When WP2 [C2/m] (+3% uniaxial strain along [001]) is calculated with DFT (PBEsol), the maximum first-shell P–neighbour separation r_max is 2.811 Å and the ⟨ε⊥⟩ is -0.822 %.